Computed values

Crystal & Theory & Remark & Formation energy (E$_{form}$) [eV] \\
\hline
HfO$_2$:Sn,Sr with a 3-fold V$_O$ beside both dopants (Δμ(O) = −3 eV) & hybrid DFT (HSE06) & Fermi level 2 eV below the conduction edge & 2.11 \\